First-principles data

| Formula | Symmetry | Method | Energy of formation [eV/atom] |
|---|---|---|---|
| NaLi2ZnF6 | C2/c | r²SCAN | -2.6 |
| Ca3Pd4Al2 | C2/m | r²SCAN | -0.8 |
| Ca2InMoO6 | C2/m | r²SCAN+U | -2.6 |
| La7ZnP2 | Pmc21 | r²SCAN+rVV10 | -0.8 |
| YZrTi | Pmmn | r²SCAN | 0.1 |
| Tl3HgCd2F9 | P-3m1 | r²SCAN | -2.1 |
| Zn5Ga | P-62m | r²SCAN | 0.1 |
| Pd5Ag4Zn | P4/mmm | r²SCAN | -0.2 |
| NaMgAsTe3 | P21/m | r²SCAN+rVV10 | -0.6 |
| Pb2CrCl6 | P2_1/c | r²SCAN+U+rVV10 | -1.3 |
| double perovskite Ca2CrReO6 | - | r²SCAN+U | -2.6 |
| C3H9SBr | P2_1/m | r²SCAN+rVV10 | -0.2 |
| Pd2InSb | P-6m2 | r²SCAN | -0.5 |
| Sc2Zn4Al3 | Cmce | r²SCAN | -0.3 |
| Ca6Ag5Zn | Cmmm | r²SCAN | -0.3 |
| Sc4MgFe | F-43m | r²SCAN | 0.0 |